DFT results

[rev-vdW-DF2] SiH2OCH(CH2N(CH3)2)(CH3) adsorbed on Ni-terminated δ-Ni2Si(100) (axes b < a < c): shortest bond from adsorbate N to surface Ni = 2.06 Å, shortest bond from adsorbate Si to surface Ni = 2.26 Å, shortest bond from adsorbate H to surface Ni = 1.58 Å, longest C-C bond length within the adsorbate = 1.53 Å, longest C-N bond length within the adsorbate = 1.50 Å, C-O bond length within the adsorbate = 1.42 Å